First-principles data

Q: What does N12-SX give for C14H24N2NiO15P4 (C2/c) ((001) biaxial strain, ε∥ = +2%, ε⊥ = 0)?
A: The magnetic moment is 0.03 μB/atom.

Q: What does PBEsol+SOC give for TiOsFeAl (F-43m) (+1.2% biaxial strain in the (001) plane)?
A: The magnetic moment is 0.20 μB/atom.

Task: estimate the TASK result for CuTaVO6 (P-1) (ordered P-1 structure with 67% unlike-atom pairs) (remark: not the ground state).
Answer: magnetic moment 0.11 μB/atom

Task: estimate the HSE06 result for MnFeSn (Pnma).
Answer: magnetic moment 2.27 μB/atom

Task: estimate the LDA result for Co2PdGeSi2 (P4/mmm).
Answer: magnetic moment 0.12 μB/atom

Task: estimate the r2SCAN-L result for Ti6Fe7 (R-3m) (remark: doubtful).
Answer: magnetic moment 0.56 μB/atom

Q: What does PBEsol+U+D3(BJ)-ATM give for rhombohedral Gd6UO12?
A: The magnetic moment is 2.21 μB/atom.

Q: What does r2SCAN give for Co3Pt2Cu (C2/m)?
A: The magnetic moment is 1.05 μB/atom.

Task: estimate the HSE12s result for Ir3Co (I4/mmm).
Answer: magnetic moment 0.73 μB/atom

Task: estimate the PBEsol+SOC result for GdRu2GeSi (I4mm).
Answer: magnetic moment 1.41 μB/atom

Task: estimate the rev-vdW-DF2 result for Mn2CAs2O2 (C2/m).
Answer: magnetic moment 0.00 μB/atom

Q: What does LDA give for IrTl2BiO8 (Cmmm) (remark: doubtful: the smearing may have much effect on the result)?
A: The magnetic moment is 0.00 μB/atom.